Simulation summary

RPBE predicts that the (001) surface of Ta3Pd5Te2 (Amm2) has a hydrogen adsorption energy calculated with the RPBE functional of -0.62 eV. r2SCAN predicts that ThAl2 (P6/mmm) (remark: another defect is cheaper) has an E_form of the lowest-energy stoichiometric antisite pair of 4.74 eV. r2SCAN gives trigonal Co2FeC (P-3m1, No. 164) a modulus of rigidity (G) of 74 GPa and an E-modulus of 198 GPa. r2SCAN+rVV10 gives monoclinic Sn3SrSe4 (Pm, No. 6) a V/N of 28 Å³ per atom. r2SCAN+rVV10 predicts that tetragonal Y2LaCsF10 (I4/mmm, No. 139) has a crystal density of 5.09 g/cm³, an energy above the convex hull of competing phases of 10 meV per atom and an atomization energy per atom of 5.95 eV atom⁻¹. HSE06 gives monoclinic Si2O3S (C2/m, No. 12) a calculated minimum direct energy gap of 6.11 eV. r2SCAN gives tetragonal Ti2MgON2 (I4/mmm, No. 139) a V/N of 9 Å³ per atom. r2SCAN gives rhombohedral AlCo7O12 (R-3, No. 148) a V/N of 8 Å³ per atom. RPBE against the same mixture gives Pt5Ga3 (Cmmm) (compare: mixture) a RPBE energy relative to the mixture of competing phases of 24 meV per atom. r2SCANh predicts that Mg11Al6Ti6O32 (R-3m) has a calculated minimum direct energy gap of 4.55 eV, a crystal density of 3.62 g/cm³ and an energy above the convex hull of competing phases of 56 meV per atom. HSE06 predicts that ZnCoO3 (C2/c) has a calculated minimum direct energy gap of 2.01 eV, a crystal density of 5.72 g/cm³ and an energy above the convex hull of competing phases of 246 meV per atom. r2SCAN+rVV10 predicts that the (100) surface of L10 PdAg (P4/mmm) has a surface energy γ of 1.7 J m⁻². r2SCAN predicts that interstitial H in ZrTi35N42 (P1) has a H–host binding energy for a single guest atom of 1.26 eV, a change in cell volume induced by one extra hydrogen atom of -0.9 Å^3 and a change in the cell's net magnetic moment due to a single hydrogen interstitial of 0.00 Bohr magnetons. r2SCAN gives NiCu4C4 (P-3m1) a crystal density of 6.05 g/cm³, an energy above the convex hull of competing phases of 120 meV per atom, an atomization energy per atom of 5.51 eV atom⁻¹ and a density of states at the Fermi level of 0.23 per eV per atom. r2SCAN predicts that the (110) surface of Rh2ZnTe (I4/mmm) has a surface energy γ of 0.3 J m⁻². r2SCAN gives BaHf2S4 (P21/m) a calculated bandgap energy of 0.0 eV. r2SCAN predicts that trigonal CuYLi2P2 (P3m1, No. 156) has a bulk elastic modulus of 85 GPa. PBEsol predicts that monoclinic Ir9Si10 (P21/m, No. 11) has a crystal density of 11.98 g/cm³, an energy above the convex hull of competing phases of 96 meV per atom and a density of states at the Fermi level of 0.32 per eV per atom. r2SCAN gives the triclinic Ta4IrIn3Bi7TlO28(010) surface (P1, No. 1) (remark: may be polar) a surface energy γ of 0.8 J m⁻². r2SCAN gives hexagonal W3HfNaSi8N16 (P-6m2, No. 187) a formation energy from the elements of -1.1 eV atom⁻¹. r2SCAN gives the orthorhombic W2ZrB3(010) surface (Cmcm, No. 63) a surface energy γ of 3.0 J m⁻². r2SCAN+rVV10 gives orthorhombic CdSiTe3 (C2221, No. 20) a crystal density of 5.14 g/cm³, an energy above the convex hull of competing phases of 19 meV per atom and an atomization energy per atom of 2.95 eV atom⁻¹. r2SCAN gives the orthorhombic W3Y2O12(100) surface a surface energy γ of 0.4 J m⁻². r2SCAN gives trigonal Ti6Sc3C8 (P-31m, No. 162) (remark: the magnetic order is undecided) a highest magnetic moment on any atom of 0.10 Bohr magnetons, a saturation magnetic polarisation Js of 0.05 T and an absolute value of the spin polarization at EF of 0.00 %.